DFT results

When bis(ethylcyclopentadienyl)ruthenium adsorbed on a full inhibitor layer of tris(dimethylamino)(methyl)silane (bound by SiMe(NMe2)3 + H* → SiC5H15N2* + C2H7N; 1.4 per nm²), less one molecule per cell, on amorphous SiO2 film surface with an areal OH density of 4.1/nm² (surface cell area 1.45 nm²) is calculated with transition-state theory on optB88-vdW//r2SCAN+rVV10 (remark: not checked against measurements; one patch of a glass that a learned potential made; the slab has a lower form; with estimated vibrations), the Arrhenius activation energy of molecular desorption at 250 °C is 1.34 eV, the log10 of the molecular desorption rate constant in s⁻¹ at 150 °C is 2.3, the log10 of the molecular desorption rate constant in s⁻¹ at 250 °C is 5.4 and the log10 of the molecular desorption rate constant in s⁻¹ at 350 °C is 7.4.
We ran transition-state theory on ωB97M-V//r2SCAN+rVV10 on bis(ethylcyclopentadienyl)ruthenium adsorbed on a full inhibitor layer of bis(dimethylamino)dimethylsilane (bound by SiMe2(NMe2)2 + H* → SiC4H12N* + C2H7N; 1.8 per nm²) on amorphous Al2O3 film surface with an areal OH density of 7.2/nm² (surface cell area 1.11 nm²) (remark: not checked against measurements; one patch of a glass that a learned potential made; the slab has a lower form; with estimated vibrations) and found that its Arrhenius activation energy of molecular desorption at 250 °C is 0.70 eV, its log10 of the molecular desorption rate constant in s⁻¹ at 150 °C is 9.9, its log10 of the molecular desorption rate constant in s⁻¹ at 250 °C is 11.5 and its log10 of the molecular desorption rate constant in s⁻¹ at 350 °C is 12.6.
We ran transition-state theory on optB88-vdW//r2SCAN+rVV10 on MoOCl4 adsorbed on a full inhibitor layer of (dimethylamino)trimethylsilane (bound by SiMe3(NMe2) → SiC5H14N* + ½ H2; 2.0 per nm²) on W(110) (clean surface) (surface cell area 1.48 nm²) (remark: not checked against measurements; the inhibitors move aside, over an unknown barrier; with estimated vibrations) and found that its Arrhenius activation energy of molecular desorption at 400 °C is 4.04 eV, its log10 of the molecular desorption rate constant in s⁻¹ at 250 °C is -21.0, its log10 of the molecular desorption rate constant in s⁻¹ at 400 °C is -12.3 and its log10 of the molecular desorption rate constant in s⁻¹ at 550 °C is -6.8.
When TaCl5 adsorbed on a full inhibitor layer of aniline (bound by aniline → C6H6N* + ½ H2; 1.9 per nm²), less one molecule per cell, on Ru(0001) (clean surface) (surface cell area 1.57 nm²) is calculated with transition-state theory on optB88-vdW//r2SCAN+rVV10 (remark: not checked against measurements; with estimated vibrations), the Arrhenius activation energy of molecular desorption at 400 °C is 3.43 eV, the log10 of the molecular desorption rate constant in s⁻¹ at 250 °C is -15.1, the log10 of the molecular desorption rate constant in s⁻¹ at 400 °C is -7.7 and the log10 of the molecular desorption rate constant in s⁻¹ at 550 °C is -3.0.
We ran transition-state theory on rev-vdW-DF2//r2SCAN+rVV10 on MoO2Cl2 adsorbed on a full inhibitor layer of pinacolborane (bound by HBpin + H* → BC6H12O2* + H2; 1.7 per nm²), less one molecule per cell, on a-Si3N4 slab terminated by NH2 (4.3 nm⁻²) and NH (4.3 nm⁻²) (surface cell area 1.16 nm²) (remark: not checked against measurements; one patch of a glass that a learned potential made; the slab has a lower form; with estimated vibrations) and found that its Arrhenius activation energy of molecular desorption at 400 °C is 1.32 eV, its log10 of the molecular desorption rate constant in s⁻¹ at 250 °C is 4.8, its log10 of the molecular desorption rate constant in s⁻¹ at 400 °C is 7.7 and its log10 of the molecular desorption rate constant in s⁻¹ at 550 °C is 9.5.
When RuO4 adsorbed on a full inhibitor layer of CF3COOH (bound by CF3COOH → C2O2F3* + ½ H2; 5.6 per nm²), less one molecule per cell, on bare TiN(100) (1.78 nm² cell) is calculated with transition-state theory on r2SCAN+rVV10 (remark: not checked against measurements; with estimated vibrations), the Arrhenius activation energy of molecular desorption at 250 °C is 4.27 eV, the log10 of the pre-exponential factor for molecular desorption in s⁻¹ at 250 °C is 17.8, the log10 of the molecular desorption rate constant in s⁻¹ at 150 °C is -33.1, the log10 of the molecular desorption rate constant in s⁻¹ at 250 °C is -23.3 and the log10 of the molecular desorption rate constant in s⁻¹ at 350 °C is -16.8.
We ran transition-state theory on rev-vdW-DF2//r2SCAN+rVV10 on bis(cyclopentadienyl)dimethylhafnium adsorbed on amorphous HfO2 film surface with an areal OH density of 6.7/nm² (surface cell area 1.19 nm²) (remark: not checked against measurements; one patch of a glass that a learned potential made) and found that its Arrhenius activation energy of molecular desorption at 250 °C is 0.90 eV, its log10 of the molecular desorption rate constant in s⁻¹ at 150 °C is 7.1, its log10 of the molecular desorption rate constant in s⁻¹ at 250 °C is 9.1, its log10 of the molecular desorption rate constant in s⁻¹ at 350 °C is 10.5 and its log10 of the molecular desorption rate constant in s⁻¹ at 450 °C is 11.5.